DFT results

Compound; System; Functional; Remark; Core-level Zn 2p binding-energy shift (relative to its element's mean in the defect-free film, mean over 14 sites where that is Zn) [eV]; Core-level Zn 2p binding-energy shift (relative to its element's mean in the defect-free film, lowest of 14 sites where that is Zn) [eV]; Core-level Zn 2p binding-energy shift (relative to its element's mean in the defect-free film, highest of 14 sites where that is Zn) [eV]; Scatter (1σ) of the core-level Zn 2p binding-energy shift (over 14 sites where that is Zn) [eV]; Core-level Zn 2p binding-energy shift (relative to its element's mean in the defect-free film, mean over the 8 sites where it's bonded to 3 O and 1 H) [eV]; Core-level Zn 2p binding-energy shift (relative to its element's mean in the defect-free film, mean over the 3 sites where it's bonded to 4 O and 1 H) [eV]
amorphous InGaZnO₄; nearest metal to an H on metal at an O vacancy holding two H (charge 0); r2SCAN ΔSCF; "not checked against measurements; a learned potential made the glass; some sites aren't minima in HSE06; some sites include a lasting rearrangement of the glass"; 0.16; -0.43; 0.65; 0.30; 0.22; -0.29